{"compound": "Ca2PtGa3", "space_group": "Cm", "method": "r2SCAN meta-GGA", "density of states at the Fermi level [per eV per atom]": 0.31}
{"compound": "lanthanum yttrium neptunium nitride (La3Y2NpN6)", "space_group": "C2/m, #12", "method": "r2SCAN meta-GGA", "density of states at the Fermi level [per eV per atom]": 0.19}
{"compound": "LaMnRuSi2", "space_group": "I-4m2", "method": "r2SCAN meta-GGA", "density of states at the Fermi level [per eV per atom]": 0.29}
{"compound": "Ca2Au2Al6Si3", "space_group": "I4mm", "method": "r2SCAN meta-GGA", "density of states at the Fermi level [per eV per atom]": 0.29}
{"compound": "Ti2V3Mo4", "space_group": "P-3m1", "method": "r2SCAN meta-GGA", "density of states at the Fermi level [per eV per atom]": 1.04}
{"compound": "NiIr2 intermetallic", "space_group": "I4/mmm, #139", "method": "r2SCAN meta-GGA", "density of states at the Fermi level [per eV per atom]": 1.00}
{"compound": "Mg2ZnGa intermetallic", "space_group": "P4/mmm, #123", "method": "r2SCAN meta-GGA", "density of states at the Fermi level [per eV per atom]": 0.33}
{"compound": "Mg5InSn6 intermetallic", "space_group": "Immm, #71", "method": "r2SCAN meta-GGA", "density of states at the Fermi level [per eV per atom]": 0.36}
{"compound": "Ba4BiGe", "space_group": "C2/c, #15", "method": "r2SCAN meta-GGA", "density of states at the Fermi level [per eV per atom]": 0.45}
{"compound": "zirconium tantalum boride (ZrTaB4)", "space_group": "P6/mmm, #191", "method": "r2SCAN meta-GGA", "density of states at the Fermi level [per eV per atom]": 0.21}
{"compound": "SmOs2 intermetallic", "space_group": "P6_3/mmc, #194", "method": "r2SCAN meta-GGA", "density of states at the Fermi level [per eV per atom]": 0.98}
{"compound": "LaPt2Sn2", "space_group": "P21/m", "method": "r2SCAN meta-GGA", "density of states at the Fermi level [per eV per atom]": 0.49}
{"compound": "Sc4TiCu5 intermetallic", "space_group": "P4/mmm, #123", "method": "r2SCAN meta-GGA", "density of states at the Fermi level [per eV per atom]": 0.63}
{"compound": "SmCuPb intermetallic", "space_group": "P6_3mc, #186", "method": "r2SCAN meta-GGA", "density of states at the Fermi level [per eV per atom]": 0.13}
{"compound": "Ag2InSnS4", "space_group": "Pmn21", "method": "r²SCAN+rVV10", "density of states at the Fermi level [per eV per atom]": 0.19}
{"compound": "iron cobalt germanide (FeCo2Ge2)", "space_group": "Pmma, #51", "method": "r2SCAN meta-GGA", "density of states at the Fermi level [per eV per atom]": 0.71}
{"compound": "YPd2Ga intermetallic", "space_group": "R-3m, #166", "method": "r2SCAN meta-GGA", "density of states at the Fermi level [per eV per atom]": 0.49}
{"compound": "CaAgGe2", "space_group": "Pnma", "method": "r2SCAN meta-GGA", "density of states at the Fermi level [per eV per atom]": 0.25}
{"compound": "TaMnRuPt intermetallic", "space_group": "Pmmm, #47", "method": "r2SCAN meta-GGA", "density of states at the Fermi level [per eV per atom]": 0.52}
{"compound": "zirconium platinum silicide (Zr2Pt3Si4)", "space_group": "Cmce, #64", "method": "r2SCAN meta-GGA", "density of states at the Fermi level [per eV per atom]": 0.33}
{"compound": "YNi2Sn2 intermetallic", "space_group": "C2/m, #12", "method": "r2SCAN meta-GGA", "density of states at the Fermi level [per eV per atom]": 0.64}
{"compound": "titanium iridium selenide (TiIrSe4)", "space_group": "C2/m, #12", "method": "r²SCAN+rVV10", "density of states at the Fermi level [per eV per atom]": 0.47}
{"compound": "Ba2AgAu3In4 intermetallic", "space_group": "P-4m2, #115", "method": "r2SCAN meta-GGA", "density of states at the Fermi level [per eV per atom]": 0.59}
{"compound": "Ti3Pd2Al intermetallic", "space_group": "Cmmm, #65", "method": "r2SCAN meta-GGA", "density of states at the Fermi level [per eV per atom]": 0.75}
{"compound": "In7Sn3 intermetallic", "space_group": "C2/m, #12", "method": "r2SCAN meta-GGA", "density of states at the Fermi level [per eV per atom]": 0.41}
{"compound": "RhIr2Al8", "space_group": "Immm", "method": "r2SCAN meta-GGA", "density of states at the Fermi level [per eV per atom]": 0.22}
{"compound": "Sc4Zr intermetallic", "space_group": "I4/m, #87", "method": "r2SCAN meta-GGA", "density of states at the Fermi level [per eV per atom]": 1.23}
{"compound": "manganese gallium silicide (Mn5Ga2Si)", "space_group": "I4/mmm, #139", "method": "r2SCAN meta-GGA", "density of states at the Fermi level [per eV per atom]": 0.44}
{"compound": "yttrium scandium nickel carbide (Y2Sc4Ni3C3)", "space_group": "C2/c, #15", "method": "r2SCAN meta-GGA", "density of states at the Fermi level [per eV per atom]": 0.17}
{"compound": "Mg4Ag2Au intermetallic", "space_group": "R-3m, #166", "method": "r2SCAN meta-GGA", "density of states at the Fermi level [per eV per atom]": 0.25}
{"compound": "Mg6NiPt5 intermetallic", "space_group": "Cmmm, #65", "method": "r2SCAN meta-GGA", "density of states at the Fermi level [per eV per atom]": 0.21}
{"compound": "SrMgCu2Ga2 intermetallic", "space_group": "P-3m1, #164", "method": "r2SCAN meta-GGA", "density of states at the Fermi level [per eV per atom]": 0.34}